{"formula": "a single Ru adatom on Ta(110) under 1.5% of biaxial compression", "xc": "RPBE", "remark": "not checked against measurements", "E_d (hopping, easiest direction) [eV]": 0.625}
{"formula": "clean Cu(111)", "case": "reaction [C2H3O2]* + Hf(NO3)4 → NO3* + [C2H3O2]Hf(NO3)3* at a full inhibitor layer of acetic acid (bound by AcOH → C2H3O2* + ½ H2; 6.7 per nm²), less one molecule per cell,, surface cell area 1.48 nm²", "xc": "rev-vdW-DF2//r²SCAN+rVV10", "remark": "not checked against measurements", "reaction energy to the adsorbed products, relative to the separated reactants [eV]": -1.02}
{"formula": "gas-phase reaction AlF2Cl → AlF2 + Cl", "xc": "a collision-limit estimate on PBE0-D3(BJ)", "remark": "not checked against measurements", "upper bound on log10(k∞/s⁻¹) at 200 °C": -35.3, "upper bound on log10(k∞/s⁻¹) at 300 °C": -26.2, "upper bound on log10(k∞/s⁻¹) at 400 °C": -19.9}
{"formula": "amorphous GaZnO_x (Ga/Zn = 1/5)", "case": "Ga atom (bonded to 4 O; 3.91 Å from the defect) at an O vacancy (charge 0; the missing O was bonded to 2 Ga and 1 Zn; nearest metals Ga at 1.4 Å, Ga at 1.6 Å, Zn at 1.7 Å, Zn at 3.3 Å and Zn at 3.4 Å)", "xc": "r2SCAN", "remark": "such values missed their lab check; a learned potential made the glass", "C_Q (e²qQ/h) of ⁷¹Ga [MHz]": -19.9, "asymmetry η_Q of the quadrupole coupling tensor": 0.57}
{"formula": "OH-terminated amorphous HfO2 (6.7 OH nm⁻²)", "case": "O atom (bonded to C, and to Hf of the surface; accepting an H bond from O) of intact adsorbed acetylacetone (enol), surface coverage 0.84 nm⁻²", "xc": "HSE06 ΔSCF on r²SCAN+rVV10 geometries", "remark": "not checked against measurements; one small patch, and a learned potential made the glass", "ΔE_B(O 1s) vs. C-bound O in Hacac(g) [eV]": -0.28}
{"formula": "SiO2(101) surface in the α-cristobalite phase with a silanol number of 4.9 OH/nm² (single silanols)", "case": "etch step (*O)3Si(CF3) + HCl(g) → (*O)2SiCl(CF3) + *OH (HCl breaking the Si-O back bond), cell area 1.63 nm²", "xc": "HSE06-D3(BJ)//r²SCAN+rVV10", "remark": "not checked against measurements", "initial-state adsorption energy E_ad (negative for binding) [eV]": -0.40, "ΔE (separated reactants → product) [eV]": 0.29, "reaction energy E_rxn of product formation at the best site located, referenced to infinitely separated reactants [eV]": 0.12}
{"formula": "clean W(110)", "case": "reaction C5HF6O2* + H2O → Hhfac + OH* at a full inhibitor layer of hexafluoroacetylacetone (enol) (bound by Hhfac → C5HO2F6* + ½ H2; 2.0 per nm²), A = 1.48 nm², P = 10 Pa", "xc": "transition-state theory on rev-vdW-DF2//r²SCAN+rVV10", "remark": "r2SCAN+rVV10 missed its lab check on layers' densities and losses", "activation energy of the reaction from the adsorbed state, from the local Arrhenius slope at 250 °C [eV]": 0.49, "log10 k_fwd (k_fwd in s⁻¹, adsorbed reactant) at 250 °C": 7.6, "log10 of the reverse rate constant in s⁻¹ at 250 °C": 12.4, "k_B T² d ln k_des/dT for the gaseous product at 250 °C [eV]": 3.08, "log10 of the desorption rate constant of the gaseous product in s⁻¹ at 250 °C": -9.4, "log10 γ (γ = reaction probability per collision) at 250 °C": -21.8}
{"formula": "Si–H bond cleavage in SiH3-H by F⁻ in aqueous solution", "case": "associative attack at 1 molar etchant, with 3 more water molecules included explicitly", "xc": "B3LYP-D4/C-PCM", "remark": "this method missed its lab check", "free energy difference at 25 °C between the two points that fix the ωB97M-V barrier (upper minus lower) [kJ/mol]": 117.7}
{"formula": "F-exchanged Si(111):Cl (one Cl per top Si atom) with 5.2 Cl per nm² converted to F", "case": "reaction Cl(surface) + 1/2 F2(g) → F(surface) + 1/2 Cl2(g), 1.15 nm² supercell", "xc": "r²SCAN+rVV10", "remark": "this method missed its lab check on metals", "average reaction energy from zero to this coverage [eV]": -2.03}
{"formula": "corundum (Al2O3)", "case": "P_O, charge +1, atom: O with 1 P at 1.84 Å and 3 Al at 1.92 to 2.09 Å, 1.8 Å from the defect", "xc": "r²SCAN ΔSCF", "remark": "such values missed their lab check", "binding-energy shift of the O 1s photoemission peak from its position in the defect-free material [eV]": 1.42, "initial-state term of ΔE_B(O 1s) (defective minus perfect crystal) [eV]": 2.11, "final-state term of the O 1s CLS (referenced to the defect-free bulk) [eV]": -0.69}
{"formula": "polar orthorhombic Hf0.5Zr0.5O2 (space group 29) with cation-site La at 6.25% and compensating O vacancies on 1.56% of the O sublattice", "case": "Hf15Zr15La2O63 SQS (one configuration), (111) film strained biaxially by +2%, collective polarization reversal, o-t-o path", "xc": "LDA", "remark": "not checked against measurements; the tetragonal structure is distorted", "polarization reversal barrier [meV per formula unit]": 40.8, "reaction energy of polarization switching, E_final − E_initial, without dopant rearrangement [meV per formula unit]": 29.7, "spontaneous polarization P_s (half the switched charge along c) [μC/cm²]": 44.7}
{"formula": "m-HfO2 (001) slab in vacuum (P21/c, 6 cation layers)", "case": "2×1 cell, bare, doped with 1 Ti for Hf per 53 Å² cell, dopants in the second cation layer", "xc": "r²SCAN+rVV10", "remark": "not checked against measurements", "ΔE_sol (host + rutile TiO2 → doped host + monoclinic HfO2) [eV per Ti]": 0.133, "doping-induced change in the vacuum level difference (dopant-side surface minus opposite surface) [eV]": 0.00}
{"formula": "the Σ35 (513)[11-2] symmetric tilt grain boundary in fluorite CoSi2", "xc": "r2SCAN", "remark": "not checked against measurements", "grain boundary energy [J m-2]": 1.221, "excess volume per unit area [angstrom]": 0.31}
{"formula": "amorphous Si3N4 film surface with NH2 and NH site densities of 4.3 and 4.3 nm⁻², respectively", "case": "reaction C5H9O2* + H* → tBuCOOH at a full inhibitor layer of pivalic acid (bound by tBuCOOH + NH2* → C5H9O2* + NH3; 3.4 per nm²), surface cell area 1.16 nm²", "xc": "transition-state theory on HSE06-D3(BJ)//r²SCAN+rVV10", "remark": "r2SCAN+rVV10 missed its lab check on layers' densities and losses; its edge-sharing tetrahedra may be unusually reactive; one patch of a glass that a learned potential made; the slab has a lower form", "k_B T² d ln k_des/dT for the gaseous product at 250 °C [eV]": 2.16, "log10 of the desorption rate constant of the gaseous product in s⁻¹ at 250 °C": -1.3}
{"formula": "gaseous (CH2SiH3)2", "case": "name: 1,4-disilabutane", "xc": "r²SCAN-D4//ωB97X-D3(BJ)", "remark": "this method's mean absolute error is over its lab check's limit", "IP_vert [eV]": 9.75}
{"formula": "Si(001)–Si4O5N2 interface", "case": "Si atom (bonded to 1 O at 1.65 Å and 3 Si at 2.35 to 2.37 Å; 4.1 Å from the defect's centre; 2.3 Å into the Si from the interface) at interstitial H (charge -1; 0.7 Å into the Si from the interface) in a stack", "xc": "PBEsol ΔSCF on HSE06 geometries", "remark": "atoms' shifts narrowly missed their lab check; one small model of the interface; the frozen core made Si's shifts 12% too large in test molecules", "BE(Si 2p) − mean BE(Si 2p inside defect-free Si) [eV]": 0.23, "Si 2p ΔBE (initial-state part, ref. mean BE inside the Si without the defect) [eV]": -0.08, "ΔBE(Si 2p), final-state term, w.r.t. mean line inside defect-free Si [eV]": 0.31}